NaYMgWO6 in P2_1 by r2SCAN meta-GGA -> elastic shear modulus 78 GPa, elastic modulus 197 GPa
(130) Mo4NH2 surface in Pbam by r2SCAN meta-GGA -> surface energy γ 2.32 J m-2
Ge2MoO7 in P1 by r2SCAN meta-GGA -> density 5.02 g/cc, energy of cohesion 5.17 eV per atom
MoOBr2 (molybdenum oxydibromide) in P4_2/mcm by r2SCAN+U+rVV10 -> E_f -1.17 eV per atom
Ca2CoO4 in Pnma by r2SCAN meta-GGA -> largest atom-resolved magnetic moment 2.94 μB, magnetisation μ0M 0.00 T, magnetic energy difference ΔE = E_other − EFM (lowest-energy other order) -7.1 meV per magnetic atom
MgNi3Pd4 in P4/mmm, (100) surface by DFT (PBEsol) -> surface energy γ 1.92 J m-2
Fe8Ga3O16 in Cmc2_1 by r2SCAN+U -> calculated band gap 0.61 eV
Y4ZrSi in C2/m by r2SCAN meta-GGA -> volume 28.4 Å3/atom
AgCuMn2Cr2O8 in Imm2 by r2SCAN+U -> E_f -1.72 eV per atom
Na4SnO4 in P-421c by r2SCAN meta-GGA -> density 3.69 g/cc, E_compound − E_competing phases 60 meV atom⁻¹, energy of cohesion 3.78 eV per atom
Li2IrSe6 in P2_1/m, spin polarisation off by r2SCAN meta-GGA -> calculated Eg^dir 1.02 eV
BaIr2 in P4_332 by r2SCAN meta-GGA -> E_f -0.36 eV per atom
RbTiTe2 in R-3m, double counting: fixed, bands: pbesol, kelvin: 600 by PBEsol+DMFT at 600 K with a fixed double counting -> smaller of the magnetic-ion shares of the valence and conduction band edge states in DMFT, taken as 0 when no gap exists or a wide band sets it 0.00 %
strontianite (strontium carbonate) in Pnma by r2SCAN meta-GGA -> density 3.80 g/cc, E_compound − E_competing phases -455 meV atom⁻¹, energy of cohesion 6.05 eV per atom; vs lab value: density 3.7 g/cm³ (strontianite, 298 K)
Ba5Sb3 in P6_3/mcm by r2SCAN+rVV10 -> E_f -1.26 eV per atom
Co2As2O7 (cobalt pyroarsenate) in P-31m by r2SCAN+U -> calculated Eg^dir 2.41 eV
Na3Fe5O12 in I4_1/acd by r2SCAN+U -> E_f -1.34 eV per atom
Mg3(BO3)(CO3)(OH) in P2_1 by HSE06 hybrid DFT -> E_f -2.29 eV per atom
BiCuNi2O6 in Pnnm by r2SCAN+U+rVV10 -> total magnetic moment per atom 0.00 μB/atom
ScRhZnAl in F-43m by r2SCAN meta-GGA -> density 6.54 g/cc, energy of cohesion 4.29 eV per atom, N(EF) 0.336 per eV per atom
Ti13Mn5Cu6O4 in Cm by r2SCAN meta-GGA -> volume 13.0 Å3/atom
ThFe2B2 in Fddd by r2SCAN meta-GGA -> elastic shear modulus 56 GPa, elastic modulus 153 GPa
InSb (indium antimonide) in P4_2/mnm by r2SCAN+rVV10 -> density 5.36 g/cc, E_compound − E_competing phases 79 meV atom⁻¹, energy of cohesion 2.84 eV per atom; vs lab value: InSb (F-43m): density 5.78 g/cm³ (300 K), cohesive energy 523 kJ/mol, or 2.71 eV per atom (enthalpy of atomization)
(0001) Ni2FeRuO6 surface in R3 by r2SCAN+U (remark: may be polar) -> surface energy γ 1.28 J m-2